We ran LAK on r²SCAN geometries on a Ga atom (bonded to 4 O; 2.51 Å from the defect) at an O vacancy (charge +2; the missing O was bonded to 1 In, 1 Ga and 1 Zn; nearest metals In at 1.9 Å, Zn at 2.0 Å, Ga at 2.5 Å, Ga at 3.1 Å and Ga at 3.3 Å) in non-crystalline InGaZnO4 formed by cooling at 270 kelvin per picosecond (remark: such values missed their lab check; a learned potential made the glass) and found that its quadrupole coupling C_Q of ⁷¹Ga is 20.8 MHz.